Simulation summary

Compound, Space group, System, Method, Remark, Result
a-Al₂O₃ (7.2 OH/nm²), -, "reaction O-H* + Ta(NMe2)5 → O-Ta(NMe2)4* + HNMe2 (Ta(NMe2)5 = pentakis(dimethylamido)tantalum), lateral cell area 1.11 nm², under 10 Pa of gas", transition-state theory on rev-vdW-DF2//r2SCAN+rVV10, not checked against measurements; one patch of a glass that a learned potential made; other bonds change too; the slab has a lower form, kB T² d ln k_des/dT for the gaseous product at 250 °C 0.66 eV; base-10 logarithm of the product desorption rate constant in s⁻¹ at 250 °C 11.9
aqueous-phase attack of the HF₂⁻ ion that cleaves the Si–N bond of Si(NHSiH₃)₂F-NHSiH₃ (a cluster representing silicon nitride), -, "3 additional explicit water molecules, 1 M etchant, associative mechanism", DLPNO-CCSD(T)/CBS//B3LYP-D4 plus ωB97M-V/SMD solvation, this method missed its lab check, "product-complex free energy at 25 °C, referenced to the free reactants -44.7 kJ mol⁻¹"
Si (elemental silicon), -, "Rhᵢ center, total magnetic moment 1 μB for q = 0 and 0 μB for q = -1", DD-r2SCAN, -, "ΔQ (0/-1) 4.16 amu^½ Å; largest atom displacement on changing charge state, 0/-1 0.39 Å"
interstitial H near the HfO₂/Si(001) interface, -, "2.2 Å into the amorphous HfO2 from interface 1, the upper (001) face of Si against HfO2, bonded to 1 O at charge +1, bonded to 1 Hf + 1 Si at charge -1", DFT (r2SCAN), one site in one model; shallow levels aren't counted, charge state stable for all Fermi levels in the Si band gap 1 e
gas-phase electron-impact dissociative ionization e + GaF(OH) → Ga(OH)⁺ + F + 2e, -, -, CCSD(T)//ωB97X-D3(BJ), not checked against measurements, 0 K thermochemical threshold energy 12.86 eV
"amorphous Si₃N₄ film surface with NH₂ and NH site densities of 4.3 and 4.3 nm⁻², respectively", -, "reaction N-H* + SiCl4 → N-SiCl3* + HCl, lateral cell area 1.16 nm², under 10 Pa of gas", transition-state theory on rev-vdW-DF2//r2SCAN+rVV10, this method missed its lab check on sticking probabilities; its edge-sharing tetrahedra may be unusually reactive; one patch of a glass that a learned potential made; the adsorbed by-product has given its proton to another atom; the slab has a lower form, log10 of the back-reaction rate constant in s⁻¹ at 250 °C -0.8
an adlayer of NH on Cu(111), -, 0.9 nm² cell, rev-vdW-DF2, -, work function Φ at 1.1 nm⁻² 4.79 eV; mean Bader charge per adsorbate at 1.1 per nm² -0.73 e; work function Φ at 4.4 nm⁻² 4.11 eV; mean Bader charge per adsorbate at 4.4 per nm² -0.74 e
ordered Hf₀.₅Zr₀.₅O₂, "Pc, no. 7", "Mn_Hf center, total magnetic moment 3 μB for q = 0 and 4 μB for q = -1", HISS, such values missed their lab check, emission linewidth at 0 K for electron capture by the 0 charge state 0.69 eV
gaseous Ge(NMe2)(OiPr)3, -, -, PBE0-D3(BJ), -, "R(Ge-N), central atom-ligand 1.800 Å; R(Ge-O), central atom-ligand 1.758 Å; intrinsic atomic orbital (IAO) charge of the central Ge atom 1.56 e; net Bader charge on the Ge center 2.42 e"
an extra F atom in amorphous Ti42Si8N50, -, mean over cells, r2SCAN on a learned potential's geometries, "a learned potential made the glass; too high, as those sites weren't relaxed in DFT", median energy of its other sites above the most stable 2.12 eV
"CH₃N(CH)CHCHN(CH₂)CH₂ on Ni-terminated δ-Ni₂Si(100), axes b < a < c", -, -, r2SCAN+rVV10//rev-vdW-DF2, the same calculation in rev-vdW-DF2 missed its lab check, "energy of formation from CH₄(g), NH₃(g) and H₂(g) 7.46 eV"
NaCl-type AlN with Lu substituting 8.33% of the cations, -, "no applied stress, one SQS realization with cell contents Al₄₄Lu₄N₄₈", r2SCAN+rVV10, not checked against measurements, unit-cell parameter a 4.113 Å
amorphous Si4O5N2, -, "reaction Si-N + HF → Si-F + H-N of one molecule with one Si-N bond, at one 1.73 Å bond picked as typical, with the attacked Si bonded to 2 O and 2 N, and the leaving N to 3 Si at angles of 131° and 131° to the bond", transition-state theory on r2SCAN+rVV10, "not checked against measurements; a learned potential made the glass; the highest of 2 saddles; rough, as the saddle's unstable mode wasn't resolved; the attacked bond doesn't fully break; a higher saddle may lie on the way; no tunnelling or back reaction", "log10 of the pre-exponential factor in s⁻¹ at 900 °C, including the zero-point contribution 11.6"
a-HfO₂ (6.7 OH/nm²), -, "surface O atom (bonded to 2 Hf, and to B of the adsorbate; 1.8 Å below the adsorbate-free surface's top heavy atom) beside intact adsorbed BF3, adsorbed at a surface density of 0.84 × 10¹⁴ per cm²", HSE06 ΔSCF on r2SCAN+rVV10 geometries, "its lab check passed, but had no case like this; one small patch, and a learned potential made the glass; a bond of the surface opens", O 1s XPS binding energy referred to the vacuum level of the surface before adsorption and calibrated to a single measured peak 535.66 eV; XPS chemical shift of O 1s from the substrate component 1.31 eV
α-cristobalite SiO2(101) with 4.9 single silanols per nm², -, "band of the O-H stretch of weakly hydrogen-bonded OH bonded to Hf and Si (one mode per cell) at the reacting site after the step O-HfCl3* + H2S → O-HfCl2(SH)* + HCl (earlier: HfCl4 binds at O-H and loses Cl as HCl), 1.6 nm² cell", r2SCAN+rVV10, such values missed their lab check in r2SCAN+rVV10; the product may have lower forms; rough for a hydrogen-bonded group, anharmonic wavenumber estimated from a Morse potential 3394 cm-1
"one Li atom on free-standing pristine monolayer h-BN, at 2% biaxial tension", -, -, r2SCAN+rVV10, not checked against measurements, "permeation barrier across the sheet, referenced to the landing site 5.98 eV"
CH₃CH* → CH₃C* + H* on Ru(101̄5), -, -, harmonic transition-state theory on optB88-vdW//rev-vdW-DF2, the same calculation in rev-vdW-DF2 missed its lab check on barriers, "log10 of the forward rate coefficient in s⁻¹ at 200 °C 10.1; log10 of the forward rate coefficient in s⁻¹ at 300 °C 10.5; log10 of the forward rate coefficient in s⁻¹ at 400 °C 10.9; log10 of the reverse rate coefficient in s⁻¹ per surface site at 300 °C, for unit coverages of the reacting species 5.6"
metathesis reaction RhCl(CO)₂ + SiH₂Cl₂ → RhH(CO)₂ + SiHCl₃ in the gas phase, -, -, PW6B95-D3(BJ)//ωB97X-D3(BJ), not checked against measurements, enthalpy of the singlet transition state for step 2 of 2 relative to the separated reactants at 298 K -53.7 kJ mol⁻¹
amorphous In-Ga-Zn oxide (In:Ga:Zn = 1:3:2), -, "Ga atom (bonded to 4 O; 2.78 Å from the defect) at an O vacancy (charge +2; the missing O was bonded to 1 Ga and 2 Zn; nearest metals Zn at 2.4 Å, Zn at 2.6 Å, Ga at 2.8 Å, Ga at 3.4 Å and Ga at 3.4 Å)", LAK on r2SCAN geometries, such values missed their lab check; a learned potential made the glass, ⁷¹Ga quadrupole coupling C_Q (eQV_zz/h) 32.5 MHz
α-germanium(II) telluride, "R3m, no. 160", F_Te center, DD-RSH-CAM, a charge may not be stable; a further charge may be stable; this method missed its lab check, most positive stable charge state 1 e; lowest value of q among the stable charge states -1 e
antipolar orthorhombic (Pbca) Hf0.5Zr0.5O2 with Ge on 6.25% of the cation sites, -, "clamped to the polar phase's (001) plane at +1% biaxial strain, in its own lowest orientation, one quasi-random Hf15Zr15Ge2O64 cell", r2SCAN+rVV10, not checked against measurements, energy referenced to the polar Pca21 film 22.3 meV per formula unit
hydrogenated amorphous silicon (a-Si:H) containing 10% hydrogen (H₁₂Si₁₀₈ supercell), -, "one H2 molecule, at the diffusion bottleneck of one model cell, within a ring of 15 silicon atoms, centred 1.4 Å from the nearest atom of the undistorted glass, with a closest contact of 1.62 Å between H and H", r2SCAN+rVV10, "a learned potential made the glass; for the intact gas, which may also react with the glass", length of the jump through the saddle point 5.4 Å; maximum net displacement of a glass atom in the jump over the barrier 0.1 Å; ΔE‡ for that one hop from the shallower to the deeper site (coarser settings) 0.86 eV; activation energy for that single hop out of the deeper well (coarser computational settings) 0.87 eV
bare RuAl (110) substrate, -, "In atom (in CH3In; bonded to C, and to 2 Ru and 2 Al of the surface) of reacted InMe3 (split into CH3In (on Al and Ru) and 2 × CH3 (on Al and Ru)), adsorbed at a surface density of 1.00 × 10¹⁴ per cm²", PBEsol ΔSCF on r2SCAN+rVV10 geometries, "its lab check passed, but had no case like this; its calibration, in a metal, may not carry over; other products may be lower", "In 3d5/2 binding energy (referenced to the Fermi level, calibrated to one measured line) 443.81 eV"
vapor-phase abstraction reaction of SiH₄ with hydrogen atoms producing SiH₃ and H₂, -, -, CCSD(T)//ωB97X-D3(BJ), the same calculation in ωB97M-V missed its lab check on activation energies, activation enthalpy ΔH‡ at 298 K for the doublet pathway from isolated reactants 15.7 kJ mol⁻¹
w-AlN:Y with Y at 16.7% of cation sites, -, "(0001) film, equibiaxial strain -2%, one SQS realization, cell contents Al₄₀Y₈N₄₈", r2SCAN+rVV10, this method missed its lab check, "ordinary component of the high-frequency dielectric tensor, E ⊥ c 4.70; εzz^∞ (z ∥ c) 4.87"
clean (110) surface of tungsten, -, "reaction HfCp(NMe2)3 → C11H22HfN3* + H* (by C-H scission; HfCp(NMe2)3 = (cyclopentadienyl)tris(dimethylamido)hafnium) at a full inhibitor layer of 1,2,4-triazole (bound by triazole → C2H3N3*; 2.7 per nm²), lateral cell area 1.48 nm², under 10 Pa of gas", transition-state theory on rev-vdW-DF2//r2SCAN+rVV10, "not checked against measurements; a product has no bond to the surface, and might desorb; with estimated vibrations", log10 of the back-reaction rate constant in s⁻¹ at 250 °C 11.0
gas-phase dissociation HfCp(OH)2⁺ → HfCp(OH)⁺ + OH, -, -, ωB97M-V//ωB97X-D3(BJ), not checked against measurements, fragmentation energy at 0 K 5.73 eV
a shorted capacitor of polar (Pca21) ZrO2 (001) between W(110) electrodes, -, "6 cation planes thick, bcc W strained to fit the film, abrupt single-domain model, polarization counted from cubic fluorite", LDA on r2SCAN+rVV10 geometries, not checked against measurements; the film is so thin that its interfaces distort its middle, "through-thickness electric field in the film (positive along P, negative against it) 1.0 MV/cm"
amorphous Ga2O3, -, "Ga atom (bonded to 5 O; 2.67 Å from the defect) at an O vacancy (charge +2; the missing O was bonded to 3 Ga; nearest metals Ga at 2.2 Å, Ga at 2.4 Å, Ga at 2.7 Å, Ga at 3.4 Å and Ga at 3.5 Å)", DFT (r2SCAN), "not checked against measurements; a learned potential made the glass; without the cell's charged background, about 0.2 eV higher per unit of positive charge; with the core hole its sign may differ", initial-state contribution to the Ga 1s binding energy shift from the average over Ga atoms in the defect-free film 0.03 eV; initial-state Ga 1s core-level binding energy shift relative to the same atom in the defect-free structure -0.14 eV
transition state for the gas-phase ligand-exchange reaction MoO₂Cl₂ + Si₂H₆ → MoH(O)₂Cl + SiH₃SiH₂Cl, -, singlet-state reaction, ωB97X-D3(BJ), -, imaginary frequency magnitude 224 cm-1; additional inter-reactant Mo–Si bond distance 3.17 Å; Mo–Si Mayer BO (additional inter-reactant bond) 0.20; Hirshfeld charge of the first reactant fragment -0.06 e
bare Ru(0001) versus methylated amorphous SiO₂ (SiOCH model) with 2.8 Si-CH₃ per nm² and 1.4 OH per nm², -, "initial uptake of RuO4 after the inhibitor 1,2,4-triazole (100 Pa; a full layer wherever it stays), precursor pressure at the surface 10 Pa", transition-state theory on rev-vdW-DF2//r2SCAN+rVV10 (no better than guessing on published processes), "this method missed its lab check on sticking probabilities; first steps on ideal surfaces, not a film's selectivity; one patch of a glass that a learned potential made; the slab may have a lower form; this approach missed its lab check on selectivity; uptake on Ru(0001) may be too high; uptake on SiOCH may be too low", log10 uptake rate on Ru(0001) minus log10 uptake rate on SiOCH at 150 °C 13.8; log10 uptake rate on Ru(0001) minus log10 uptake rate on SiOCH at 250 °C 11.9; log10 uptake rate on Ru(0001) minus log10 uptake rate on SiOCH at 350 °C 10.6
dissociation of AlH(N(CH₃)₃)* into Al(N(CH₃)₃)* and H* on Al/Rh-terminated RhAl(110), -, -, harmonic transition-state theory on rev-vdW-DF2, this method missed its lab check on barriers, "log10 of the forward rate coefficient in s⁻¹ at 200 °C 13.0; log10 of the forward rate coefficient in s⁻¹ at 300 °C 13.1; log10 of the forward rate coefficient in s⁻¹ at 400 °C 13.1; log10 of the reverse rate coefficient in s⁻¹ per surface site at 300 °C, for unit coverages of the reacting species 11.0"